According to one-shot HSE06 on r²SCAN+rVV10 orbitals and geometries, a freestanding (011)-oriented ZrO$_2$ thin film 5 cation layers thick, cut from the ferroelectric orthorhombic Pca2_1 phase (polar axis along c, clean surfaces) (remark: not checked against measurements; it may have no barrier to the lower form; only metastable; the k-mesh can miss a band edge) has an electron affinity (from the bulk band edge, polarization's positive face) of 0.68 eV and an electron affinity (from the bulk band edge, polarization's negative face) of 2.00 eV. At the one-shot HSE06 on r²SCAN+rVV10 orbitals and geometries level, a freestanding (011)-oriented HfO$_2$ thin film 8 cation layers thick, cut from the ferroelectric orthorhombic Pca2_1 phase (polar c axis, Cl⁻ adsorption on the positive face and H⁺ adsorption on the negative face, 1 of each per 37 Å² surface cell) (remark: not checked against measurements; sensitive to the arrangement of H; the k-mesh can miss a band edge) shows an electron affinity (from the bulk band edge, polarization's positive face) of 3.38 eV and an electron affinity (from the bulk band edge, polarization's negative face) of 0.66 eV. At the r²SCAN+rVV10 level, a freestanding (010)-oriented Hf$_{0.5}$Zr$_{0.5}$O$_2$ thin film 6 cation layers thick, cut from the ferroelectric orthorhombic Pca2_1 phase (polar c axis, alternating Hf and Zr planes, 2 O adsorbed as peroxide on each surface per 27 Å² cell) (remark: not checked against measurements; the k-mesh can miss a band edge) shows an electron affinity (from the bulk band edge, mean of both faces) of 4.83 eV.